{"compound": "WHfSe₄", "system": "two-dimensional (2D) nanosheet", "method": "rSCAN", "average DOS within approximately ±0.2 eV of the Fermi level [states/eV per atom]": 0.417}
{"compound": "cubic mercury(I) oxide (Hg₂O)", "space_group": "Pn3̄m", "method": "r2SCAN+rVV10", "remark": "doubtful", "average DOS within approximately ±0.2 eV of the Fermi level [states/eV per atom]": 0.228}
{"compound": "trigonal Cu₂Al₃", "space_group": "P3̄m1", "system": "-1.6% biaxial strain in the (0001) plane", "method": "DFT-PBE", "average DOS within approximately ±0.2 eV of the Fermi level [states/eV per atom]": 0.258, "strain energy E_s [meV/atom]": 6.036, "direction-averaged in-plane stress σ_ip (positive for tension) [GPa]": -4.139}
{"compound": "B2 ruthenium aluminide", "space_group": "Pm3̄m", "method": "DFT (LDA)", "average DOS within approximately ±0.2 eV of the Fermi level [states/eV per atom]": 0.757, "Fermi velocity averaged over the Fermi surface [10⁵ m/s]": 5.803}
{"compound": "tetragonal Tl₂SbBi", "space_group": "P4/mmm", "system": "-2% uniaxial strain along [001]", "method": "DFT-PBEsol", "average DOS within approximately ±0.2 eV of the Fermi level [states/eV per atom]": 0.469, "Fermi velocity averaged over the Fermi surface [10⁵ m/s]": 6.561, "strain energy E_s [meV/atom]": 1.321, "uniaxial stress (+ tensile, − compressive) [GPa]": -0.853}
{"compound": "trigonal ZrHf₂C₂N", "space_group": "P3m1", "method": "DFT-PBEsol", "average DOS within approximately ±0.2 eV of the Fermi level [states/eV per atom]": 0.168, "unscreened plasma energy averaged over polarisation directions [eV]": 5.366, "ħω_p,ab [eV]": 5.759, "Drude ħω_p (c-axis component) [eV]": 4.479, "ρ × λ (directional average) [10⁻¹⁶ Ω m²]": 15.36, "basal-plane ρλ [10⁻¹⁶ Ω m²]": 13.34}
{"compound": "Ni", "space_group": "Fm-3m", "method": "DFT (LDA)", "average DOS within approximately ±0.2 eV of the Fermi level [states/eV per atom]": 1.653, "Fermi velocity averaged over the Fermi surface [10⁵ m/s]": 2.841, "spin polarization near E_F [%]": -78.63, "polycrystalline shear modulus in the Voigt-Reuss-Hill approximation [GPa]": 110.5, "modulus of elasticity (Hill average) [GPa]": 289.1, "elastic tensor component C11 [GPa]": 340.0, "experimental value": "shear modulus = 78.5 GPa (293 K), Young's modulus = 207 GPa (bulk), C11 = 246.5 GPa (cubic, single crystal, 298 K)"}
{"compound": "orthorhombic HgAlZr₂O₆", "space_group": "Pmm2", "system": "at 5 GPa", "method": "PW91", "average DOS within approximately ±0.2 eV of the Fermi level [states/eV per atom]": 0.216}
{"compound": "trigonal HfNb₂N₃", "space_group": "P3̄m1", "system": "on the lattice of HfZr2N3", "method": "DFT (LDA)", "average DOS within approximately ±0.2 eV of the Fermi level [states/eV per atom]": 0.458}
{"compound": "rhombohedral PbGeAs₂", "space_group": "R3m", "method": "DFT-PBEsol", "average DOS within approximately ±0.2 eV of the Fermi level [states/eV per atom]": 0.409}
{"compound": "eta-AuSn₄", "space_group": "Ccce", "system": "-0.75% biaxial strain in the (010) plane", "method": "SCAN", "average DOS within approximately ±0.2 eV of the Fermi level [states/eV per atom]": 0.392, "strain energy E_s [meV/atom]": 0.788, "direction-averaged in-plane stress σ_ip (positive for tension) [GPa]": -0.679}
{"compound": "ZrPd", "space_group": "Pm-3m", "system": "on the lattice of TiPd", "method": "SCAN", "average DOS within approximately ±0.2 eV of the Fermi level [states/eV per atom]": 0.913, "Fermi velocity averaged over the Fermi surface [10⁵ m/s]": 6.157}
{"compound": "rhombohedral Hf₂ZrN₂", "space_group": "R3̄m", "system": "-2.4% biaxial strain in the (10-10) plane", "method": "DFT-PBE", "average DOS within approximately ±0.2 eV of the Fermi level [states/eV per atom]": 0.378, "strain energy E_s [meV/atom]": 23.73, "direction-averaged in-plane stress σ_ip (positive for tension) [GPa]": -11.33}
{"compound": "TiCoNiAg", "space_group": "P4mm", "method": "BLYP", "average DOS within approximately ±0.2 eV of the Fermi level [states/eV per atom]": 0.353, "Fermi velocity averaged over the Fermi surface [10⁵ m/s]": 2.616, "max. atomic spin moment m_s [μ_B]": 0.000}
{"compound": "Fe4P", "space_group": "P-43m", "method": "AM05", "average DOS within approximately ±0.2 eV of the Fermi level [states/eV per atom]": 0.991, "spin polarization near E_F [%]": -25.32, "max. atomic spin moment m_s [μ_B]": 1.969}
{"compound": "antifluorite dirhodium phosphide", "method": "DFT-r2SCAN", "average DOS within approximately ±0.2 eV of the Fermi level [states/eV per atom]": 0.303, "Fermi velocity averaged over the Fermi surface [10⁵ m/s]": 8.995, "modulus of elasticity (Hill average) [GPa]": 244.3, "elastic tensor component C11 [GPa]": 512.8, "elastic tensor component C12 [GPa]": 111.3, "elastic tensor component C44 [GPa]": 50.75}